DFT results

rev-vdW-DF2 gives the reaction (CH3)2NNH2* → N(CH3)2* + NH2* on Ru(0001) precovered with 2.9 tmm per nm² (1.02 nm² cell, tmm: trimethylenemethane) a r‡(N–N), breaking bond of 1.92 angstrom, a TS imaginary mode frequency with a frozen slab (absolute value) of 342 cm-1, a net atomic Bader charges summed over the adsorbate in the transition state of -0.16 e and a zero-point energy correction to the forward activation energy of -0.08 eV.